When the Σ75 (7-51)[11-2] symmetric tilt grain boundary in diamond-cubic Si is calculated with DFT (PBEsol) (remark: from thin grains and few k-points, so it can be tenths of an eV off), the calculated band gap is 0.73 eV.